Simulation summary

| Crystal | Symmetry | System | Method | Remark | Result |
|---|---|---|---|---|---|
| amorphous phase of MgSiO3 | - | reaction Si-O + HF → Si-F + H-O of one molecule with one Si-O bond, scission of one typical 1.7 Å bond, first shell of attacked Si: 4 O, of departing O: 2 Si + 1 Mg, O-centered angles involving this bond 110° and 111° | r2SCAN+rVV10 | this method missed its lab check on reaction energies; a learned potential made the glass; other bonds change too; the search is unsure in glasses with a metal; the search may have missed a lower form | ΔrG at 25 °C and gas partial pressures of 1 bar each -0.46 eV; ΔrG at 400 °C and gas partial pressures of 1 bar each 0.11 eV; ΔrG at 900 °C and gas partial pressures of 1 bar each 0.84 eV |
| B1 MgO | - | point defect H_i, ground-state structure at each charge state q | HSE | not checked against measurements | (+1/-1) charge transition level above the VBM at -1.5% hydrostatic volume change 4.892 eV; (+1/-1) charge transition level above the VBM at +1.5% hydrostatic volume change 4.790 eV; defect level (+1/-1) above Ev with -2% biaxial strain in the (001) plane, in the energetically preferred orientation 4.855 eV; defect level (+1/-1) above Ev with +2% biaxial strain in the (001) plane, in the energetically preferred orientation 4.701 eV; defect level E(+1/-1) − Ev in the most stable orientation, uniaxially stressed along [110] to -1% strain 4.838 eV; defect level E(+1/-1) − Ev in the most stable orientation, uniaxially stressed along [110] to +1% strain 4.783 eV |
| rhombohedral LaAlO3 | R-3c | (v_O + H_i) complex, charge +1, C2 symmetry, local vibrational mode: the highest of 3 | r²SCAN | the H fills the vacancy; rough, as the stretch pulls hard on its neighbours | harmonic frequency 1177 1/cm; harmonic vibrational frequency (80-site supercell, single k-point) 1159 1/cm; harmonic LVM frequency ω after D-for-H substitution at the defect 867 1/cm |
| dissociation of gaseous CuCl(PF3) into CuCl and PF3 | - | - | B2GP-PLYP-D3(BJ)//ωB97X-D3(BJ) | not checked against measurements | bond dissociation energy at 0 K 1.73 eV |